We ran DFT-r2SCAN on an excess V atom in non-crystalline W$_4$N (relaxed from the largest voids, mean over sites) (remark: this method missed its lab check; a learned potential made the glass; some hops end in hardly any well; single hops understate the barrier to diffusion) and found that its minimum migration energy for one hop is 1.72 eV and its solution energy at the saddle point of the lowest-barrier hop, relative to bulk V is 1.72 eV.
We ran DFT-r2SCAN on an extra La atom in amorphous Ta50C25N25 (relaxed from the largest voids, mean over sites) (remark: this method missed its lab check; a learned potential made the glass; other atoms move most in some hops; single hops understate the barrier to diffusion) and found that its minimum migration energy for one hop is 2.73 eV and its solution energy at the saddle point of the lowest-barrier hop, relative to bulk La is 3.76 eV.
When an excess Pd atom in non-crystalline MoN (relaxed from the largest voids, mean over sites) is calculated with PBEsol on r²SCAN geometries (remark: the same calculation in r2SCAN missed its lab check; a learned potential made the glass; some hops end in hardly any well; the glass settled further at some sites; single hops understate the barrier to diffusion), the minimum migration energy for one hop is 1.39 eV.
When an extra Si atom in amorphous Cu50Zr50 (relaxed from the largest voids, mean over sites) is calculated with RPBE on r²SCAN geometries (remark: the same calculation in r2SCAN missed its lab check; a learned potential made the glass; single hops understate the barrier to diffusion), the minimum migration energy for one hop is 0.83 eV.
We ran RPBE on r²SCAN geometries on an excess Y atom in non-crystalline Ir$_{45}$Ta$_{55}$ (relaxed from the largest voids, mean over sites) (remark: the same calculation in r2SCAN missed its lab check; a learned potential made the glass; single hops understate the barrier to diffusion) and found that its minimum migration energy for one hop is 2.92 eV.
We ran RPBE on r²SCAN geometries on an excess P atom in non-crystalline Ni$_{50}$Ta$_{50}$ (relaxed from the largest voids, mean over sites) (remark: the same calculation in r2SCAN missed its lab check; a learned potential made the glass; single hops understate the barrier to diffusion) and found that its minimum migration energy for one hop is 1.12 eV.
We ran RPBE on r²SCAN geometries on an excess Ge atom in non-crystalline Ta$_{50}$C$_{25}$N$_{25}$ (relaxed from the largest voids, mean over sites) (remark: the same calculation in r2SCAN missed its lab check; a learned potential made the glass; some hops end in hardly any well; the glass settled further at some sites; single hops understate the barrier to diffusion) and found that its minimum migration energy for one hop is 2.02 eV and its solution energy at the saddle point of the lowest-barrier hop, relative to bulk Ge is 3.03 eV.
When an excess Li atom in non-crystalline WSi$_2$ (relaxed from the largest voids, mean over sites) is calculated with PBEsol on r²SCAN geometries (remark: the same calculation in r2SCAN missed its lab check; a learned potential made the glass; single hops understate the barrier to diffusion), the minimum migration energy for one hop is 1.18 eV and the solution energy at the saddle point of the lowest-barrier hop, relative to bulk Li is 0.70 eV.